DFT results

According to ωB97X-D3(BJ), the encounter complex in the gas-phase protolytic reaction of AlH(CH3)2 with CH3CH2OH yielding Al(CH3CH2O)(CH3)2 and H2 (spin multiplicity 1) has an Al–H distance (bond broken in the reaction) of 1.61 angstrom, an Al-H Mayer bond order (bond broken by the reaction) of 0.94, a H–O distance (bond broken in the reaction) of 0.97 angstrom, a H-O Mayer bond order (bond broken by the reaction) of 0.94, an Al–O separation for the bond created by the reaction of 2.00 angstrom and a MBO of the Al–O bond that forms in the reaction of 0.42.